First-principles data

crystal	space group	theory	remark	result
Bi₂Ba₂O₇	R3̄m	r²SCAN+rVV10	-	abs((N_↑ − N_↓)/(N_↑ + N_↓)) at EF 28 %
PtNi₂Co₃	C2/m	DFT-r2SCAN	-	abs((N_↑ − N_↓)/(N_↑ + N_↓)) at EF 61 %; energetic preference for ferromagnetism over the lowest-lying alternative ordering 12.6 meV per magnetic atom
AuAg₂₄Ca₇F₄₈	Cmm2	DFT-r2SCAN	the magnetic order is undecided	abs((N_↑ − N_↓)/(N_↑ + N_↓)) at EF 100 %
Pt₁₈Co₆BP₃	P4/mmm	DFT-r2SCAN	-	abs((N_↑ − N_↓)/(N_↑ + N_↓)) at EF 12 %; energetic preference for ferromagnetism over the lowest-lying alternative ordering 34 meV per magnetic atom